Computed values

CdSnSe2 [P-1], V_Sn^× (site 2 of 2), pure-element reservoirs, 24-atom supercell
functional: DFT (LDA)
remark: doubtful: it includes the strain energy of another functional's geometry
formation energy: 1.11 eV

Zr2TiPtSi4 [Pm], Zr_Ti^×, pure-element reservoirs, 32-atom supercell
functional: DFT-PBEsol
formation energy: 0.08 eV

HfV6P4 [P-6m2], neutral P vacancy (9-fold site), 33-atom cell, from the pure elements
functional: DFT (r2SCAN)
formation energy: 3.86 eV

Sc2PbHfO6 [R3], neutral O vacancy (site 2 of 2), 40-atom cell, from the pure elements
functional: DFT (r2SCAN)
formation energy: 6.37 eV

PbCd5Se6 [R3], V_Cd^× (site 2 of 3), pure-element reservoirs, 24-atom supercell
functional: DFT (LDA)
remark: doubtful: it includes the strain energy of another functional's geometry
formation energy: 2.00 eV

CoNi3Ge2Si2 [Amm2], H_i^×, pure-element reservoirs, 32-atom supercell
functional: DFT (r2SCAN)
formation energy: 0.80 eV

Ta3W2N5 [Amm2], V_Ta^× (site 3 of 3), pure-element reservoirs, 50-atom supercell
functional: hybrid DFT (HSE06)
remark: doubtful: it includes the strain energy of another functional's geometry
formation energy: 0.74 eV

BaMg4Ge2Si [P4/mmm], neutral Ge vacancy, 32-atom cell, from the pure elements
functional: DFT-PBEsol
formation energy: 1.81 eV

Y2FeC2 [C2/m], neutral C vacancy (next to 2 Fe), 30-atom cell, from the pure elements
functional: DFT (r2SCAN)
remark: doubtful
formation energy: 1.21 eV

Pt2AuCu9 [P4/mmm], V_Pt^×, pure-element reservoirs, 48-atom supercell
functional: optPBE-vdW
remark: doubtful: it includes the strain energy of another functional's geometry
formation energy: 1.49 eV

Ga6AlBAs8 [Pm], As_Al^×, pure-element reservoirs, 64-atom supercell
functional: PET-OMat-S (machine-learned potential)
formation energy: 2.22 eV

InGa6Sb7 [R3m], In_Sb^× (site 3 of 7), pure-element reservoirs, 42-atom supercell
functional: DFT (LDA)
remark: doubtful: it includes the strain energy of another functional's geometry
formation energy: 1.22 eV

BeGaAlTe4 [I-4], Al_Ga^×, pure-element reservoirs, 35-atom supercell
functional: r2SCAN-L
remark: doubtful: it includes the strain energy of another functional's geometry
formation energy: -0.38 eV

Ta4WC2N3 [P3m1], N_C^× (next to 6 Ta), pure-element reservoirs, 40-atom supercell
functional: hybrid DFT (HSE06)
remark: doubtful: it includes the strain energy of another functional's geometry
formation energy: -2.00 eV

Cs2HgF5 [P4/mmm], V_F^× (6-fold site), pure-element reservoirs, 32-atom supercell
functional: DFT-PBEsol
formation energy: 1.21 eV

Co2NiCu [I-4m2], neutral Co vacancy (site 1 of 2), 32-atom cell, from the pure elements
functional: DFT-PBEsol
formation energy: 1.47 eV

Ba2Zn3In4Sn [P-4m2], neutral Zn vacancy (5-fold site), 30-atom cell, from the pure elements
functional: hybrid DFT (HSE06)
remark: doubtful: it includes the strain energy of another functional's geometry
formation energy: 0.51 eV

RuRhTe4 [P21/c], V_Te^× (next to 2 Rh, 1 Ru and 1 Te), pure-element reservoirs, 24-atom supercell
functional: PET-OMat-S (machine-learned potential)
formation energy: 2.00 eV

Nb5W2 [I4/mmm], neutral Nb vacancy (site 2 of 3), 35-atom cell, W-rich
functional: PET-OMAD-S (machine-learned potential)
formation energy: 3.45 eV

Hf3Nb4C2N5 [Cm], neutral Hf vacancy (site 2 of 3), 42-atom cell, from the pure elements
functional: DFT (r2SCAN)
formation energy: 3.06 eV

Ba2RhIr3Sn4 [P-4m2], neutral Ba vacancy, 30-atom cell, from the pure elements
functional: hybrid DFT (HSE06)
remark: doubtful: it includes the strain energy of another functional's geometry
formation energy: 3.54 eV

Ca2RhAl3 [R-3m], V_Rh^×, pure-element reservoirs, 24-atom supercell
functional: rev-vdW-DF2
remark: doubtful: it includes the strain energy of another functional's geometry
formation energy: 2.28 eV

Cd5S3Se2 [Immm], V_S^× (site 1 of 2), pure-element reservoirs, 30-atom supercell
functional: r2SCAN+D4+SOC
remark: doubtful: it includes the strain energy of another functional's geometry
formation energy: 3.07 eV

V13Mo3 [Amm2], v_V^× (site 3 of 7), 32-atom supercell, Mo-rich conditions
functional: r2SCAN+rVV10
formation energy: 3.00 eV

LiYB4H16 [P-42m], V_H^× (site 2 of 3), pure-element reservoirs, 44-atom supercell
functional: DFT (LDA)
remark: doubtful: it includes the strain energy of another functional's geometry
formation energy: 2.21 eV

AgSnBi [R-3m], neutral Ag-on-Sn antisite, 24-atom cell, from the pure elements
functional: r2SCAN+SOC
remark: doubtful: it includes the strain energy of another functional's geometry
formation energy: 0.20 eV

Ag4Sn3Se8 [R-3m], V_Se^× (4-fold site), pure-element reservoirs, 30-atom supercell
functional: PET-MAD-S 1.6 (machine-learned potential)
formation energy: 2.29 eV

SrLaAuSTe2 [Cmcm], La_Au^×, pure-element reservoirs, 36-atom supercell
functional: DFT (r2SCAN)
formation energy: -0.42 eV

La5Ag2In [I4/mcm], Ag_La^× (14-fold site), pure-element reservoirs, 32-atom supercell
functional: PET-OMat-S (machine-learned potential)
formation energy: 0.05 eV

Ti7Co3 [P63mc], Ti_i^×, 40-atom supercell, Ti-rich conditions
functional: SevenNet-l3i5 (machine-learned potential)
formation energy: 1.75 eV

In5Ga2Te5Se2 [P1], V_Se^× (next to 6 In), pure-element reservoirs, 42-atom supercell
functional: hybrid DFT (HSE06)
remark: doubtful: it includes the strain energy of another functional's geometry
formation energy: 1.33 eV

InGa5P4As2 [Cm], As_P^× (site 3 of 4), pure-element reservoirs, 36-atom supercell
functional: AM05
remark: doubtful: it includes the strain energy of another functional's geometry
formation energy: 0.12 eV